CaSO4 (P-6) (compare: structure) was studied in LDA against the same structure relaxed again, where its energy in LDA above the lower structure in its try's report equals 454 meV per atom.